First-principles data

1. CH3CHCH2/PtSi(011), Si-terminated, axes b < a < c: detailed balance with unit sticking on RPBE//rev-vdW-DF2 (remark: the same calculation in rev-vdW-DF2 missed its lab check on binding energies) log10 of the desorption rate constant in s⁻¹ (200 °C) 7.0, log10 of the desorption rate constant in s⁻¹ (300 °C) 8.9, log10 of the desorption rate constant in s⁻¹ (400 °C) 10.1
2. 3C-SiC (F-43m), Cd on C's site, in the growth that favours it most, with chemical potentials relative to the elements of 0 eV for Cd and -0.59 eV for C: r²SCAN with HSE06 band edges (remark: a lower state may be missing; not converged with the cell's size; not checked against measurements) formation energy with Fermi level at valence band top (charge +2) 5.77 eV, formation energy with Fermi level at valence band top (charge +1) 7.17 eV
3. In_2 on α-cristobalite SiO2(101) with 4.9 F/nm², putative global minimum, unreacted with the surface: PBEsol (remark: the same calculation in r2SCAN+rVV10 missed its lab check) binding energy per atom against isolated adatoms (positive if bound) 0.65 eV, energy to detach one atom as an isolated adatom 1.30 eV, binding energy per atom against free atoms (positive if bound) 0.82 eV
4. gas-phase ion-pair formation e⁻ + Rh(hfac)(CO) → Rh(CO)⁺ + hfac⁻ + e⁻, hfac: hexafluoroacetylacetonato: ωB97M-V//ωB97X-D3(BJ) (remark: not checked against measurements) thermochemical threshold energy at 0 K 7.26 eV
5. the reaction Ti(NH3)Cl* → Ti(HCl)(NH2)* on N/Ti-terminated TiN(100): r²SCAN+rVV10//rev-vdW-DF2 (remark: this method puts whole depositions too far uphill) reaction energy (each species adsorbed separately) 1.70 eV
6. SiHF* → SiH* + F* on W(110): RPBE//rev-vdW-DF2 activation barrier from the adsorbed reactant 0.90 eV
7. monoclinic Ga2O3, O(i)–H(i) pair, q = +1, 3-coordinate O site, point group C1: PBEsol at r²SCAN's lattice bond length H-O (the shortest at the defect, 80-site cell, one k-point) 1.047 Å, distance H···O (to the nearest acceptor that the defect's H faces, 80-site cell, one k-point) 1.434 Å, bond length O-O (at the defect, 80-site cell, one k-point) 1.425 Å
8. Ba-substituted perovskite SrTiO3 (4 Ba on Sr sites per 8 formula units), one quasi-random cell, (001) film at +1% biaxial strain, space group Ama2: r²SCAN+rVV10 (remark: not checked against measurements; for one orientation of the dopants) share of O in the valence band edge 0.99, share of Ti in the conduction band edge 0.93, share of O in the conduction band edge 0.05
9. the reaction ZnF* → Zn* + F* on Ru(0001): RPBE//rev-vdW-DF2 activation barrier from the adsorbed reactant 0.66 eV
10. diamond-cubic Ge, O(i)–V(Ge) pair, at the measured lattice, charge -1, spin 1/2, about Cs symmetry, nucleus: Ge with 4 Ge at 2.45 to 2.49 Å, 4.3 Å from the atom with the most spin: r²SCAN on HSE06 geometries (remark: probably depends on the cell's size; sensitive to the k-mesh; the isotropic part lacks core polarization) isotropic ⁷³Ge hyperfine coupling a -17.5 MHz, axial ⁷³Ge hyperfine coupling b (A∥ = a + 2b) -1.79 MHz
11. gas-phase reaction ZnCl(acac) → ZnCl + acac, acac: acetylacetonato: a collision-limit estimate on ωB97M(2)//PBE0-D3(BJ) (remark: not checked against measurements) log10 of an upper bound on the high-pressure rate constant in s⁻¹ (200 °C) -25.6, log10 of an upper bound on the high-pressure rate constant in s⁻¹ (300 °C) -17.7, log10 of an upper bound on the high-pressure rate constant in s⁻¹ (400 °C) -12.1
12. an S vacancy with added 2 F near the interface of amorphous SiO2 on monolayer MoS2, 1.5 Å into the monolayer MoS2 from interface 1: HSE06+D3(BJ) (remark: one site in one model; this method missed its lab check) isotropic S-33 hyperfine coupling of the atom with the most spin (charge state +1) 331.2 MHz